Simulation summary

Task: estimate the PBEsol ΔSCF on HSE06 geometries result for a Si atom (bonded to 1 H at 1.42 Å and 3 N at 1.76 to 1.79 Å; 2.7 Å from the defect's centre; 2.2 Å into the amorphous Si3N4 from the interface at the metal face (0001) of Al0.25Ga0.75N) at interstitial H (charge -1; 0.9 Å into the amorphous Si3N4 from the interface at the metal face (0001) of Al0.25Ga0.75N) in a stack of Si3N4/Al0.25Ga0.75N structure with polar interfaces (remark: atoms' shifts narrowly missed their lab check; one small model of the interface; a bond of the stack has broken; the frozen core made Si's shifts 12% too large in test molecules).
Answer: Si 2p XPS peak shift toward higher binding energy from the average position inside the amorphous Si3N4 before the defect is introduced -1.23 eV, initial-state Si 2p CLS vs. the mean line of the defect-free a-Si3N4 interior -1.18 eV and final-state contribution to the Si 2p core-level shift relative to the mean line inside defect-free amorphous Si3N4 -0.05 eV

Q: What does r2SCAN ΔSCF give for a complex of a Zr-on-Al substitution and a Si-on-Al substitution in alpha-aluminium oxide in R-3c, no. 167 (charge -2, atom: Si with 3 O at 1.93 Å and 1 Al at 2.37 Å, part of the defect) (remark: such values missed their lab check; the frozen core may make Si's shifts 10 to 20% too large)?
A: The Si 2p core-level shift with respect to Si_Al in the +1 charge state is -5.90 eV, the initial-state term of ΔEB(Si 2p) (reference: Si on the Al site, defect charge +1) is -5.26 eV and the core-hole screening contribution to the Si 2p binding-energy shift with respect to substitutional Si_Al with charge +1 is -0.64 eV.

Task: estimate the HSE06 ΔSCF result for a Si atom (bonded to 1 O at 1.64 Å and 3 Si at 2.33 to 2.42 Å; bonded to the added O; 0.7 Å into the Si from the interface) at a Si dangling bond (backed by three Si) with added OH (charge 0; 0.5 Å into the amorphous HfO2 from the interface) in a stack of HfO2/Si(001) interface (remark: atoms' shifts narrowly missed their lab check; one small model of the interface; the frozen core made Si's shifts 12% too large in test molecules).
Answer: Si 2p core-level binding-energy shift ΔEB from the average peak position inside the pristine silicon 0.58 eV

Q: What does HSE06 ΔSCF give for a Si atom (bonded to 4 Si at 2.37 to 2.40 Å; 6.7 Å from the defect's centre; 1.6 Å into the Si from the Si/SiO2 interface at the channel's upper face) at interstitial H (charge -1; 2.7 Å into the amorphous SiO2 from the SiO2/ZrO2 interface nearest the channel's upper face) in a stack of ZrO2/SiO2 bilayer on (001) silicon (remark: atoms' shifts narrowly missed their lab check; one small model of the interface; the frozen core made Si's shifts 12% too large in test molecules)?
A: The Si 2p core-level binding-energy shift ΔEB from the average peak position inside the pristine silicon is -0.09 eV.

Task: estimate the HSE06 ΔSCF result for a Si atom (bonded to 1 O at 1.62 Å and 3 N at 1.73 to 1.79 Å; bonded to the added O; 3.1 Å into the amorphous Si3N4 from the interface) at interstitial O (charge 0; 2.9 Å into the amorphous Si3N4 from the interface) in a stack of SiO2/Si3N4 (remark: atoms' shifts narrowly missed their lab check; one small model of the interface; atoms move off their sites; the frozen core made Si's shifts 12% too large in test molecules).
Answer: ΔEB(Si 2p) relative to the same atom in the defect-free system 0.34 eV

Task: estimate the HSE06 ΔSCF result for a Si atom (bonded to 3 O at 1.60 to 1.85 Å and 1 C at 1.88 Å; 2.5 Å from the defect's centre; 1.0 Å into the amorphous SiO2 from the interface) at an O vacancy (charge +2; 1.7 Å into the amorphous SiO2 from the interface) in a stack of SiO2 on 4H-SiC(11-20) (remark: atoms' shifts narrowly missed their lab check; one small model of the interface; a bond of the stack has broken; the frozen core made Si's shifts 12% too large in test molecules).
Answer: ΔEB(Si 2p) relative to the same atom in the defect-free system 1.91 eV

Q: What does PBEsol ΔSCF on r2SCAN geometries give for a Ca-on-Si substitution in 4H-carborundum (4H polytype, charge -2, on the Si site with 4 C at 1.88 to 1.89 Å, atom: Si with 4 C at 1.79 to 1.93 Å, 3.1 Å from the defect) (remark: such values missed their lab check; the frozen core may make Si's shifts 10 to 20% too large)?
A: The ΔEB(Si 2p) relative to the same site in the perfect lattice is -0.99 eV and the ΔEB(Si 2p) relative to the perfect-crystal Si site average is -0.97 eV.

Task: estimate the PBEsol ΔSCF on HSE06 geometries result for a Si atom (bonded to 3 O at 1.62 to 1.66 Å and 1 Si at 2.49 Å; 1.5 Å from the defect's centre; 0.5 Å into the amorphous SiO2 from the SiO2/Hf0.5Zr0.5O2 interface nearest the channel's lower face) at an O vacancy (charge 0; 1.7 Å into the amorphous SiO2 from the SiO2/Hf0.5Zr0.5O2 interface nearest the channel's lower face) in a stack of Hf0.5Zr0.5O2/SiO2 bilayer on (001) silicon (remark: atoms' shifts narrowly missed their lab check; one small model of the interface; a final state kept from drawing electrons into an empty level; the frozen core made Si's shifts 12% too large in test molecules; includes this model's interface dipole).
Answer: Si 2p core-level binding-energy shift ΔEB from the average peak position inside the pristine silicon 2.74 eV, initial-state component of the Si 2p binding-energy shift, referenced to the average peak position inside the pristine silicon 1.47 eV and contribution of final-state effects to ΔEB(Si 2p), measured from the mean EB inside the Si without the defect 1.27 eV

Q: What does HSE06 ΔSCF give for a Si atom (bonded to 1 O at 1.60 Å, 1 N at 1.78 Å and 2 Si at 2.32 to 2.41 Å; 1.8 Å from the defect's centre; 0.7 Å into the Si0.75Ge0.25 from the interface) at an N dangling bond (backed by two Si) (charge +1; 0.2 Å into the Si0.75Ge0.25 from the interface) in a stack of nitrided SiO2 on Si0.75Ge0.25(110) strained to Si (remark: atoms' shifts narrowly missed their lab check; one small model of the interface; the defect has rebonded away from its first site; the frozen core made Si's shifts 12% too large in test molecules)?
A: The ΔEB(Si 2p) relative to the same atom in the defect-free system is 1.36 eV.

Q: What does HSE06 ΔSCF on r2SCAN geometries give for a complex of a H interstitial and a Si-on-La substitution in hexagonal lanthanum(III) oxide in P-3m1, no. 164 (charge -2, atom: Si with 3 O at 1.71 to 1.81 Å and 1 La at 3.22 Å, part of the defect) (remark: such values missed their lab check; the frozen core may make Si's shifts 10 to 20% too large)?
A: The Si 2p core-level shift with respect to Si_La in the +1 charge state is -1.74 eV.

Task: estimate the r2SCAN ΔSCF on HSE06 geometries result for a Si atom (bonded to 1 H at 1.67 Å, 1 O at 1.70 Å, 2 Si at 2.31 to 2.32 Å and 1 Ge at 2.36 Å; bonded to the added H; 2.5 Å into the Si0.5Ge0.5 from the interface) at interstitial H (charge -1; 3.3 Å into the Si0.5Ge0.5 from the interface) in a stack of SiO2 on (001)-oriented Si0.5Ge0.5 strained to match the silicon lattice (remark: atoms' shifts narrowly missed their lab check; one small model of the interface; the alloy is an ordered stand-in; the frozen core made Si's shifts 12% too large in test molecules).
Answer: ΔBE(Si 2p) vs. the interior average of defect-free Si0.5Ge0.5 -0.47 eV

Q: What does HSE06 ΔSCF give for a Si atom (bonded to 4 O at 1.60 to 1.62 Å; bonded to the added O; 0.3 Å into the Si from the interface) at interstitial O (charge 0; 0.1 Å into the Si from the interface) in a stack of SiO2 on (001)-oriented Si with 1.5% compressive biaxial strain applied (remark: atoms' shifts narrowly missed their lab check; one small model of the interface; the frozen core made Si's shifts 12% too large in test molecules)?
A: The ΔEB(Si 2p) relative to the same atom in the defect-free system is 0.94 eV.

Q: What does HSE06 ΔSCF give for a Si atom (bonded to 1 H at 1.47 Å, 2 Si at 2.34 to 2.35 Å and 1 Ge at 2.38 Å; bonded to the added H; 4.6 Å into the Si0.75Ge0.25 from the Si0.75Ge0.25/SiO2 interface at the channel's upper face) at a Si vacancy with added 4 H (charge 0; 3.0 Å into the Si0.75Ge0.25 from the Si0.75Ge0.25/SiO2 interface at the channel's upper face) in a stack of HfO2/SiO2 on (001) Si0.75Ge0.25 coherently strained to silicon (remark: atoms' shifts narrowly missed their lab check; one small model of the interface; the alloy is an ordered stand-in; the frozen core made Si's shifts 12% too large in test molecules)?
A: The ΔBE(Si 2p) vs. the interior average of defect-free Si0.75Ge0.25 is -0.01 eV.

Task: estimate the PBEsol ΔSCF on HSE06 geometries result for a Si atom (bonded to 1 F at 1.60 Å, 1 O at 1.64 Å and 2 Si at 2.33 Å; bonded to the added F; 0.6 Å into the Si from the Si/SiO2 interface at the channel's upper face) at a Si dangling bond (backed by two Si and one O) with added F (charge 0; 0.1 Å into the amorphous SiO2 from the Si/SiO2 interface at the channel's upper face) in a stack of HfO2/SiO2/Si(001) stack with La doping in the dielectric (remark: atoms' shifts narrowly missed their lab check; one small model of the interface; the frozen core made Si's shifts 12% too large in test molecules).
Answer: Si 2p core-level binding-energy shift ΔEB from the average peak position inside the pristine silicon 1.79 eV, initial-state component of the Si 2p binding-energy shift, referenced to the average peak position inside the pristine silicon 1.04 eV and contribution of final-state effects to ΔEB(Si 2p), measured from the mean EB inside the Si without the defect 0.75 eV

Q: What does r2SCAN ΔSCF on HSE06 geometries give for a Si atom (bonded to 4 O at 1.58 to 1.65 Å; 3.1 Å from the defect's centre; 6.1 Å into the amorphous SiO2 from the other interface) at an O vacancy (charge +2; 4.8 Å into the amorphous SiO2 from the interface) in a stack of amorphous Al2O3 film on amorphous SiO2 (remark: atoms' shifts narrowly missed their lab check; one small model of the interface; atoms move off their sites; the frozen core made Si's shifts 12% too large in test molecules)?
A: The Si 2p XPS peak shift toward higher binding energy from the average position inside the amorphous SiO2 before the defect is introduced is 1.05 eV.

Task: estimate the r2SCAN ΔSCF on HSE06 geometries result for a Si atom (bonded to 4 Si at 2.35 to 2.62 Å; 2.1 Å from the defect's centre; 0.7 Å into the Si from the interface) at a Si vacancy (charge -2; 2.0 Å into the Si from the interface) in a stack of pseudomorphic Si0.5Ge0.5 on Si(001) (remark: atoms' shifts narrowly missed their lab check; one small model of the interface; the frozen core made Si's shifts 12% too large in test molecules).
Answer: ΔEB(Si 2p) relative to the same atom in the defect-free system -0.84 eV